Computed values

[PBE0-D3(BJ)/SMD//B3LYP-D4 with 12 explicit outer waters] deprotonation of [Ru(C2H4NO2)(H2O)4]²⁺ in water to give [Ru(C2H4NO2)(OH)(H2O)3]⁺ and H⁺, ligand, in any protonation state: glycinate (remark: the same calculation in ωB97M-V/SMD missed its lab check; the method's mean absolute error on like measurements is 2.2 log units): pKa (25 °C) = -2.1
[LC-ωPBE-D3(BJ)/SMD//B3LYP-D4 with no outer waters and a literature proton hydration energy] the aqueous equilibrium [Fe(C3H4N2)(H2O)5]²⁺ ⇌ [Fe(C3H4N2)(OH)(H2O)4]⁺ + H⁺, ligand, in any protonation state: imidazole (remark: the same calculation in ωB97M-V/SMD missed its lab check; the method's mean absolute error on like measurements is 4.1 log units): pKa (25 °C) = 11.4